DFT results

* Ag2Ni (No. 139): MACE-MPA-0 (machine-learned potential) softest optical mode frequency at q = 0 (negative if unstable) 93.61 1/cm
* ordered Zn3P1.5As0.5 (No. 166): PET-MAD-S 1.6 (machine-learned potential) softest optical mode frequency at q = 0 (negative if unstable) -37.14 1/cm
* ordered Ge0.5Sn2.5N4 (No. 6): PBE+D3(BJ) softest optical mode frequency at q = 0 (negative if unstable) -101.2 1/cm
* Al2CuAg (No. 25): DFT-PBE softest optical mode frequency at q = 0 (negative if unstable) 88.90 1/cm
* ordered InSb0.25As0.75 (No. 215), +2% (001) biaxial strain: DFT-PBEsol softest optical mode frequency at q = 0 (negative if unstable) 45.37 1/cm
* ordered CdS0.75Se0.25 (No. 156): PBE+D3(BJ) softest optical mode frequency at q = 0 (negative if unstable) 24.23 1/cm
* zinc-blende HgSe (No. 216), +4.5% (001) biaxial strain: vdW-DF-cx softest optical mode frequency at q = 0 (negative if unstable) 103.8 1/cm
* rock-salt BaS (No. 225), uniaxial strain ∥ [001]: -2%: DFT-PBEsol softest optical mode frequency at q = 0 (negative if unstable) 138.8 1/cm, mean clamped-ion dielectric constant 5.046 [observed: unstrained BaS (rock-salt, Fm-3m): electronic permittivity 4.64]
* Mg2GeZnO4 (No. 99): DFT-PBEsol softest optical mode frequency at q = 0 (negative if unstable) -204.3 1/cm
* rorisite (CaFCl): DFT-r2SCAN softest optical mode frequency at q = 0 (negative if unstable) 147.1 1/cm
* CdPSe3, 2D slab, ε_biax = +4% in plane: DFT-r2SCAN softest optical mode frequency at q = 0 (negative if unstable) 27.33 1/cm
* Zn2NaGe2 (No. 139): DFT-PBEsol softest optical mode frequency at q = 0 (negative if unstable) 50.87 1/cm
* Sn2CaSrO6 (No. 123): SevenNet-l3i5 (machine-learned potential) softest optical mode frequency at q = 0 (negative if unstable) -201.4 1/cm
* argutite (GeO2), uniaxial strain ∥ [100]: +1.6%: WC softest optical mode frequency at q = 0 (negative if unstable) 121.5 1/cm
* MnCo2Ge (Fm-3m): DFT-PBE softest optical mode frequency at q = 0 (negative if unstable) 211.6 1/cm
* ThTe3, 2D slab: DFT-r2SCAN softest optical mode frequency at q = 0 (negative if unstable) 20.51 1/cm
* Zn2PCl (No. 156): PET-OMat-S (machine-learned potential) softest optical mode frequency at q = 0 (negative if unstable) 37.19 1/cm
* B2PSb (No. 156): PET-MAD-S 1.6 (machine-learned potential) softest optical mode frequency at q = 0 (negative if unstable) 153.1 1/cm
* B4 ZnO, uniaxial strain ∥ [1-100]: +0.8%: r²SCAN+D3(BJ)-ATM softest optical mode frequency at q = 0 (negative if unstable) 91.29 1/cm
* LaGeAlTiO6 (No. 216): DFT-PBE softest optical mode frequency at q = 0 (negative if unstable) -198.7 1/cm
* CsRbCl2 (P4/mmm), +1% biaxial strain in the (001) plane: DFT-PBE softest optical mode frequency at q = 0 (negative if unstable) 30.32 1/cm, mean clamped-ion dielectric constant 2.647
* Sb2S2Te (No. 109): MACE-MPA-0+D3(BJ) (machine-learned potential) (remark: doubtful: it relaxed to a cell whose proportions differ from the given one's by over 8%) softest optical mode frequency at q = 0 (negative if unstable) -37.64 1/cm
* InGaPSb (P3m1), +1.2% biaxial strain in the (0001) plane: DFT-PBEsol softest optical mode frequency at q = 0 (negative if unstable) 43.28 1/cm
* CdS (No. 186), with the lattice vectors of CdSe: DFT-PBEsol softest optical mode frequency at q = 0 (negative if unstable) 50.44 1/cm
* beta-Zr2N2S, [1-100], [11-20] shear strain component = +2.25%: DFT (LDA) softest optical mode frequency at q = 0 (negative if unstable) 74.09 1/cm, mean clamped-ion dielectric constant 9.822, mean long-wavelength refractive index 3.134
* ordered WGe0.5Si1.5 (No. 10): PET-OMat-S (machine-learned potential) softest optical mode frequency at q = 0 (negative if unstable) 123.3 1/cm
* InOBr (No. 59), uniaxial strain ∥ [010]: +3%: PET-OMat-S+D3(BJ) (machine-learned potential) softest optical mode frequency at q = 0 (negative if unstable) 51.04 1/cm
* VSe2, 2D slab: DFT (LDA) softest optical mode frequency at q = 0 (negative if unstable) 145.6 1/cm
* In6P2AsSb3 (No. 25): DFT-PBEsol softest optical mode frequency at q = 0 (negative if unstable) 30.76 1/cm
* TiO2 (P6222): DFT-PBE (remark: doubtful) softest optical mode frequency at q = 0 (negative if unstable) 10.94 1/cm
* TaScO4 (No. 30), uniaxial strain ∥ [001]: +0.8%: MACE-MPA-0 (machine-learned potential) softest optical mode frequency at q = 0 (negative if unstable) 122.9 1/cm
* In3GaS4 (I-42m): DFT-PBEsol softest optical mode frequency at q = 0 (negative if unstable) -47.62 1/cm